## monoclinic HfO2(001) on amorphous SiO2, O atom (bonded to 2 Hf at 1.92 to 2.39 Å and 1 Y at 2.23 Å; bonded to the added Y; 0.8 Å into the monoclinic HfO2 from the interface) at Y on Hf's site (charge -1; 0.9 Å into the monoclinic HfO2 from the interface) in a stack
HSE06 ΔSCF results
remark: atoms' shifts narrowly missed their lab check; one small model of the interface
core-level O 1s binding-energy shift (relative to the same atom without the defect): -0.47 eV

## indium gallium oxide (amorphous, 2 In per 1 Ga), O atom (neighbours Ga at 1.93 Å (which has 6 O), Ga at 2.02 Å (5 O), In at 2.22 Å (6 O), In at 2.23 Å (6 O); 3.0 Å from the defect) at an O vacancy (charge +2; the missing O was bonded to 2 In and 1 Ga; nearest metals Ga at 2.0 Å, In at 2.2 Å, In at 2.6 Å, In at 3.0 Å and Ga at 3.4 Å)
HSE06 ΔSCF on r2SCAN geometries results
remark: not checked against measurements; a learned potential made the glass; without the cell's charged background, about 0.2 eV higher per unit of positive charge
core-level O 1s binding-energy shift (relative to its element's mean in the defect-free film): -0.06 eV

## non-crystalline ZrO₂ layer over a non-crystalline Al₂O₃ underlayer, O atom (bonded to 3 Al at 1.73 to 1.87 Å; 2.7 Å from the defect's centre; 5.7 Å into the amorphous Al2O3 from the interface) at an O vacancy (charge 0; 4.2 Å into the amorphous Al2O3 from the interface) in a stack
PBEsol ΔSCF on HSE06 geometries results
remark: atoms' shifts narrowly missed their lab check; one small model of the interface
core-level O 1s binding-energy shift (relative to the same atom without the defect): -0.37 eV
initial-state part of the O 1s shift (relative to the same atom without the defect): -0.14 eV
final-state (screening) part of the O 1s shift (relative to the same atom without the defect): -0.23 eV

## SiO2 on Si0.75Ge0.25(001) strained to Si, O atom (bonded to 2 Si at 1.59 to 1.70 Å with an angle of 161°; 2.4 Å from the defect's centre; 0.4 Å into the Si0.75Ge0.25 from the interface) at a Ge vacancy (charge 0; 2.1 Å into the Si0.75Ge0.25 from the interface) in a stack
HSE06 ΔSCF results
remark: atoms' shifts narrowly missed their lab check; one small model of the interface; the alloy is an ordered stand-in; includes this model's interface dipole
core-level O 1s binding-energy shift (relative to the mean line inside the amorphous SiO2 without the defect): -1.79 eV